First-principles data

orthorhombic Cu1 Ta1 Ti1 V1 (Ama2)
functional: SevenNet-0 (machine-learned potential)
Hill shear modulus: 41.53 GPa
Young's modulus E in the Hill approximation: 114.9 GPa
ω_max(Γ) of the simulation cell: 303.9 cm-1
ΔE_mix vs. P42/mmc Ti2VCu and P42/mmc Ta2VCu: -13.72 meV atom⁻¹
Poisson's ratio (Voigt–Reuss–Hill average): 0.383
longitudinal sound speed in the polycrystalline material: 4.840 km s⁻¹

orthorhombic Nb1 Si6 Ta1 W1 (Fmm2)
functional: PET-MAD-S 1.6 (machine-learned potential)
Hill shear modulus: 149.6 GPa
Young's modulus E in the Hill approximation: 346.2 GPa
Poisson's ratio (Voigt–Reuss–Hill average): 0.158
longitudinal sound speed in the polycrystalline material: 6.686 km s⁻¹
polycrystalline transverse sound velocity: 4.263 km s⁻¹
Debye temperature from elastic constants: 578.2 K

Ga4Te5Se (P1)
functional: PET-OMat-S (machine-learned potential)
Hill shear modulus: 15.67 GPa
Young's modulus E in the Hill approximation: 37.88 GPa
ω_max(Γ) of the simulation cell: 248.3 cm-1
ΔE_mix vs. Cc Ga2Se3 and Cc Ga2Te3: 0.806 meV atom⁻¹
Poisson's ratio (Voigt–Reuss–Hill average): 0.209
longitudinal sound speed in the polycrystalline material: 2.881 km s⁻¹

WPd4 (I4/mmm)
functional: MACE-MPA-0 (machine-learned potential)
Hill shear modulus: 78.70 GPa
Young's modulus E in the Hill approximation: 208.0 GPa
elastic tensor component C11: 332.3 GPa
elastic tensor component C12: 111.2 GPa
elastic tensor component C13: 151.3 GPa
elastic tensor component C33: 258.0 GPa

tetragonal Ir3 Si1 (P4/mmm)
functional: MACE-MPA-0 (machine-learned potential)
Hill shear modulus: 123.8 GPa
Young's modulus E in the Hill approximation: 330.4 GPa
elastic tensor component C11: 514.3 GPa
elastic tensor component C12: 226.0 GPa
elastic tensor component C13: 247.8 GPa
elastic tensor component C33: 527.6 GPa

SrZn3Al4 (P4/mmm)
functional: PET-MAD-S 1.6 (machine-learned potential)
Hill shear modulus: 43.48 GPa
Young's modulus E in the Hill approximation: 107.0 GPa
elastic tensor component C11: 117.7 GPa
elastic tensor component C12: 27.40 GPa
elastic tensor component C13: 47.57 GPa
elastic tensor component C33: 118.4 GPa

rhombohedral Ba1 Cu1 Sr1 Zn1 (R3m)
functional: SevenNet-l3i5 (machine-learned potential)
Hill shear modulus: 4.72 GPa
Young's modulus E in the Hill approximation: 11.97 GPa
elastic tensor component C11: 40.78 GPa
elastic tensor component C12: 12.70 GPa
elastic tensor component C13: 1.64 GPa
elastic tensor component C33: 4.22 GPa

trigonal Pd1 Pt3 Y2 Zn2 (P3m1)
functional: PET-OMAD-S (machine-learned potential)
Hill shear modulus: 42.76 GPa
Young's modulus E in the Hill approximation: 115.1 GPa
elastic tensor component C11: 189.5 GPa
elastic tensor component C12: 108.2 GPa
elastic tensor component C13: 85.31 GPa
elastic tensor component C33: 184.8 GPa

V2WNb2 (R-3m)
functional: SevenNet-l3i5 (machine-learned potential)
Hill shear modulus: 34.59 GPa
Young's modulus E in the Hill approximation: 98.20 GPa
elastic tensor component C11: 252.2 GPa
elastic tensor component C12: 181.2 GPa
elastic tensor component C13: 184.9 GPa
elastic tensor component C33: 228.3 GPa

monoclinic Mo5 Ti3 (C2)
functional: PET-OMAD-S (machine-learned potential)
Hill shear modulus: 58.46 GPa
Young's modulus E in the Hill approximation: 159.1 GPa
Poisson's ratio (Voigt–Reuss–Hill average): 0.360
longitudinal sound speed in the polycrystalline material: 5.632 km s⁻¹
polycrystalline transverse sound velocity: 2.631 km s⁻¹
Debye temperature from elastic constants: 355.1 K

HfPb2GeO8 (Cmmm)
functional: PET-OMAD-S (machine-learned potential)
Hill shear modulus: 40.61 GPa
Young's modulus E in the Hill approximation: 112.8 GPa
Poisson's ratio (Voigt–Reuss–Hill average): 0.388
longitudinal sound speed in the polycrystalline material: 5.029 km s⁻¹
polycrystalline transverse sound velocity: 2.149 km s⁻¹
Debye temperature from elastic constants: 311.7 K

tetragonal As1 Ba1 H1 Hg1 (P4/nmm)
functional: PET-MAD-S 1.6 (machine-learned potential)
Hill shear modulus: 16.33 GPa
Young's modulus E in the Hill approximation: 42.04 GPa
elastic tensor component C11: 72.32 GPa
elastic tensor component C12: 22.41 GPa
elastic tensor component C13: 28.06 GPa
elastic tensor component C33: 29.07 GPa